Computed values

Calculations on a lanthanum atom occupying a strontium lattice site (La_Sr) in orthorhombic CaO3Sr2 (Fddd, orthorhombic) with a hydrogen-like model (on r2SCAN+rVV10's band mass) (remark: a hydrogen-like estimate) yield a deepest defect level from the nearest band edge (HSE06) of 0.03 eV and a HSE06 depth of the La donor level below the CBM of 0.03 eV.
Calculations on a gallium atom occupying a magnesium lattice site (Ga_Mg) in monoclinic Mg5O7Zn2 (C2/m, monoclinic) with a hydrogen-like model (on r2SCAN's band mass) (remark: a hydrogen-like estimate) yield a deepest defect level from the nearest band edge (HSE06) of 0.03 eV and a HSE06 depth of the Ga donor level below the CBM of 0.03 eV.
Calculations on a chlorine atom occupying a sulfur lattice site (Cl_S) in tetragonal CaS2Sr (P4/mmm, tetragonal) with a hydrogen-like model (on r2SCAN+rVV10's band mass) (remark: a hydrogen-like estimate) yield a deepest defect level from the nearest band edge (HSE06) of 0.04 eV and a HSE06 dopant donor ionization energy EC − ED of 0.04 eV.
With a hydrogen-like model (on r2SCAN's band mass), we obtain for a fluorine atom occupying an oxygen lattice site (F_O) in tetragonal AlNaO2 (P41212, tetragonal) (remark: a hydrogen-like estimate) a deepest defect level from the nearest band edge (HSE06) of 0.17 eV and a HSE06 dopant donor ionization energy EC − ED of 0.17 eV.
Calculations on a fluorine atom occupying an oxygen lattice site (F_O) in rhombohedral Li7O6Ta (R3, rhombohedral) with the study of a defect in HSE06 (with r2SCAN's lattice and size correction) yield a deepest defect level from the nearest band edge (HSE06) of 0.99 eV and a HSE06 dopant donor ionization energy EC − ED of 0.99 eV.
Calculations on a tellurium atom occupying a nitrogen lattice site (Te_N) in monoclinic CaMg4N4Sr (P21/m, monoclinic) with a hydrogen-like model (on r2SCAN's band mass) (remark: a hydrogen-like estimate) yield a deepest defect level from the nearest band edge (HSE06) of 0.01 eV and a HSE06 depth of the Te donor level below the CBM of 0.01 eV.
With a hydrogen-like model (on r2SCAN+rVV10's band mass), we obtain for a chlorine atom occupying a sulfur lattice site (Cl_S) in tetragonal CdMgS2 (I-42d, tetragonal) (remark: a hydrogen-like estimate) a deepest defect level from the nearest band edge (HSE06) of 0.06 eV and a HSE06 depth of the Cl donor level below the CBM of 0.06 eV.
With a hydrogen-like model (on r2SCAN's band mass), we obtain for a fluorine atom occupying an oxygen lattice site (F_O) in rock-salt CdO (remark: a hydrogen-like estimate) a deepest defect level from the nearest band edge (HSE06) of 0.01 eV and a HSE06 depth of the F donor level below the CBM of 0.01 eV.
Calculations on a zirconium atom occupying a promethium lattice site (Zr_Pm) in hexagonal I3Pm (P63/mmc, hexagonal) with the study of a defect in HSE06 (on r2SCAN+rVV10's structures) (remark: 4f levels left out) yield a deepest defect level from the nearest band edge (HSE06) of 1.11 eV and a HSE06 dopant donor ionization energy EC − ED of 1.11 eV.
With a hydrogen-like model (on r2SCAN+rVV10's band mass), we obtain for a chlorine atom occupying a sulfur lattice site (Cl_S) in rhombohedral Bi2S2Te (R3m, rhombohedral) (remark: a hydrogen-like estimate) a deepest defect level from the nearest band edge (HSE06) of 0.00 eV and a HSE06 depth of the Cl donor level below the CBM of 0.00 eV.
With a hydrogen-like model (on r2SCAN's band mass), we obtain for an indium atom occupying a zinc lattice site (In_Zn) in orthorhombic GeN2Zn (Pna21, orthorhombic) (remark: a hydrogen-like estimate) a deepest defect level from the nearest band edge (HSE06) of 0.03 eV and a HSE06 dopant donor ionization energy EC − ED of 0.03 eV.
With a hydrogen-like model (on r2SCAN+rVV10's band mass), we obtain for a magnesium atom occupying a lithium lattice site (Mg_Li) in trigonal F12HgLi2Sn2 (P312, trigonal) (remark: a hydrogen-like estimate) a deepest defect level from the nearest band edge (HSE06) of 0.18 eV and a HSE06 dopant donor ionization energy EC − ED of 0.18 eV.
With a hydrogen-like model (on r2SCAN's band mass), we obtain for a tin atom occupying an indium lattice site (Sn_In) in zinc-blende InN (remark: a hydrogen-like estimate) a deepest defect level from the nearest band edge (HSE06) of 0.01 eV and a HSE06 depth of the Sn donor level below the CBM of 0.01 eV.